| crystal | space group | theory | remark | result | experimental value |
|---|---|---|---|---|---|
| P63/mmc Hf(0001) on Pnma NiSi(001), fit 4 | - | r2SCAN+rVV10 | - | work of separation 4.61 J/m²; shortest distance across 2.58 Å; contact potential 0.0921 eV | - |
| HfZr₅C₅ | Cm | r2SCAN | - | net moment 0.00 μB per atom | - |
| hexagonal YB₂(112̄0)/cubic GaN(110) stack | - | r2SCAN+rVV10 with HSE06 band edges | this method failed a lab check: a barrier's change between two metals on one substrate | electron barrier 0.490 eV; hole barrier 2.51 eV | - |
| amorphous SiO₂–HfO₂ dielectric stack incorporating a layer of W–Gd–O with cation fractions of 75% W and 25% Gd | - | r2SCAN | a learned potential made the glass | threshold shift -0.149 V; added thickness 3.98 Å; energy per cation from its crystalline oxide -0.094 eV | - |
| cubic Ge(110)/cubic PbTiO₃(100) heterostructure, lattice match 3 | - | r2SCAN+rVV10 with HSE06 band edges | - | valence offset (film less substrate) 2.09 eV; conduction offset (film less substrate) 0.0498 eV | - |
| Sn/SiGe(100) stack | - | r2SCAN | - | interface energy 0.449 J/m² | - |
| pyrochlore bismuth platinate | - | r2SCAN | - | net moment 0.00 μB per atom | - |
| film of rhombohedral Bi₂Te₃(0001) on cubic GaSb(111)A | - | r2SCAN+rVV10 | - | work of separation 0.413 J/m²; shortest distance across 2.94 Å; interface dipole -0.0732 eV | - |
| film of tetragonal AlInAs₂(100) [zincblende (110)] on InSe(0001) [P6₃/mmc] | - | r2SCAN+rVV10 | - | work of separation 0.207 J/m²; shortest distance across 3.44 Å; interface dipole 0.00201 eV | - |
| Sr/BAs(110) stack | - | r2SCAN with HSE06 band edges | this method failed a lab check: a barrier's change between two contacts on one III–V crystal; this method failed a lab check: a barrier's change between two nitrides or other such compounds on Si or Ge | electron barrier 1.40 eV; hole barrier 0.360 eV | - |
| film of tetragonal MgF₂(110) on orthorhombic Ca₃SiO(001) | - | r2SCAN+rVV10 | - | work of separation 0.869 J/m²; shortest distance across 2.33 Å; interface dipole 0.991 eV | - |
| W(111) [Im3̄m]/tetragonal Ba₄Sb₂O(001) stack | - | r2SCAN+rVV10 with HSE06 band edges | this method failed a lab check: a barrier's change between two metals on one substrate | electron barrier -0.0218 eV; hole barrier 0.978 eV | - |
| Rh/amorphous Al₂O₃ stack | - | r2SCAN | a learned potential made the glass; this method failed a lab check: effective work function on HfO₂ | effective work function 4.89 eV | - |
| orthorhombic TiSi(210)/cubic BaTe(100) stack | - | r2SCAN+rVV10 with HSE06 band edges | this method failed a lab check: a barrier's change between two metals on one substrate | electron barrier 0.785 eV; hole barrier 1.26 eV | - |
| W₂C(111)–Sb(0001) interface | - | r2SCAN+rVV10 | - | work of separation 1.88 J/m²; contact angle 0 degrees; spacing 1.54 Å | - |
| HfO₂(110) [Pca2₁]/cubic C(110) heterostructure, lattice match 2 | - | r2SCAN+rVV10 with HSE06 band edges | - | valence offset (film less substrate) -2.28 eV; conduction offset (film less substrate) -1.54 eV | the interface of C with HfO2: valence band offset = 2.6 eV (C's edge is the higher, 120 C ALD film on H-terminated diamond), conduction band offset = 2.7 eV (in size, 120 C ALD film on H-terminated diamond) |
| film of rhombohedral PtCoO₂(0001) on orthorhombic ZrGe₂(021) | - | r2SCAN+rVV10 | - | work of separation 4.90 J/m²; shortest distance across 2.29 Å; contact potential 0.329 eV | - |
| film of monoclinic LuNbO₄(010) on cubic CaTe(100), lattice match 2 | - | r2SCAN+rVV10 | - | work of separation 0.568 J/m²; shortest distance across 2.32 Å; interface dipole 0.181 eV | - |
| film of cubic BaMoO₃(100) on cubic KMgF₃(100), lattice match 2 | - | r2SCAN+rVV10 | this method failed a lab check: work of separation | work of separation 0.765 J/m² | - |
| film of cubic Pd(110) on orthorhombic Ba₂ZnAs₂(010) | - | r2SCAN+rVV10 | this method failed a lab check: work of separation | work of separation 2.11 J/m² | - |
| polar orthorhombic hafnia-structured HfO₂(110)–Au(001) interface | - | r2SCAN+rVV10 with HSE06 band edges | - | electron barrier 3.31 eV | Au on HfO2: Schottky barrier for electrons = 3.7 eV (film, internal photoemission) |
| cubic KMgH₃(110)/monoclinic Ga₂O₃(100) heterostructure | - | r2SCAN+rVV10 with HSE06 band edges | - | valence offset (film less substrate) 1.39 eV; conduction offset (film less substrate) 0.843 eV | - |
| Dy on In2AsP(110) | - | r2SCAN | - | interface energy -3.84 J/m² | - |
| YThN₂ | P4/mmm | r2SCAN | - | shear modulus 103 GPa; Young's modulus 259 GPa | - |